Simulation summary

Q: What does SOGGA give for Ca2Cu4Ga3Si (P-4m2)?
A: The D(E) averaged from about 0.4 eV below to about 0.4 eV above E<sub>F</sub> is 0.408 states/eV per atom.

Q: What does HISS give for ScCoNiGa (F-43m)?
A: The D(E) averaged from about 0.4 eV below to about 0.4 eV above E<sub>F</sub> is 0.277 states/eV per atom, the DOS spin polarization near E<sub>F</sub> is 29.48 % and the max. atomic spin moment m<sub>s</sub> is 1.646 Bohr magnetons.

Q: What does LDA give for Ag4Al7 (P1)?
A: The D(E) averaged from about 0.4 eV below to about 0.4 eV above E<sub>F</sub> is 0.315 states/eV per atom.

Task: estimate the SG4 result for a neutral Ga-on-Mg antisite (site 2 of 3) in Mg6CuGaO8 (P4/mmm) (32-atom cell).
Answer: D(E) averaged from about 0.4 eV below to about 0.4 eV above E<sub>F</sub> 0.082 states/eV per atom

Q: What does r²SCAN give for a neutral nitrogen vacancy defect (next to 3 Sc and 3 Ti) in Sc<sub>3</sub>Ti<sub>5</sub>N<sub>8</sub> (R-3m) (32-atom cell)?
A: The D(E) averaged from about 0.4 eV below to about 0.4 eV above E<sub>F</sub> is 0.362 states/eV per atom.

Task: estimate the HSE result for a neutral titanium vacancy defect (site 6 of 6) in Ti<sub>6</sub>PtNiSi<sub>8</sub> (Pm) (32-atom cell).
Answer: D(E) averaged from about 0.4 eV below to about 0.4 eV above E<sub>F</sub> 0.408 states/eV per atom

Task: estimate the HSE result for a neutral In vacancy (9-fold site) in Au5In3 (Cmcm) (32-atom cell).
Answer: D(E) averaged from about 0.4 eV below to about 0.4 eV above E<sub>F</sub> 0.295 states/eV per atom

Q: What does HSE give for germanium on a lattice site in hcp Al (P6<sub>3</sub>/mmc) (2.08% Ge)?
A: The D(E) averaged from about 0.4 eV below to about 0.4 eV above E<sub>F</sub> is 0.392 states/eV per atom.

Q: What does r²SCAN give for substitutional germanium on the arsenic site (next to 3 Hf and 3 Y) in Y<sub>5</sub>Hf<sub>3</sub>As<sub>8</sub> (R-3m) (1 in 16)?
A: The D(E) averaged from about 0.4 eV below to about 0.4 eV above E<sub>F</sub> is 0.270 states/eV per atom.

Task: estimate the GGA-PBEsol result for Co<sub>4</sub>IrAl<sub>5</sub> (C2/m).
Answer: D(E) averaged from about 0.4 eV below to about 0.4 eV above E<sub>F</sub> 0.472 states/eV per atom

Q: What does r²SCAN give for ZrW2MoN2 (P4mm)?
A: The D(E) averaged from about 0.4 eV below to about 0.4 eV above E<sub>F</sub> is 0.566 states/eV per atom.

Task: estimate the optB88-vdW result for MoSiGe (Cmmm).
Answer: D(E) averaged from about 0.4 eV below to about 0.4 eV above E<sub>F</sub> 0.180 states/eV per atom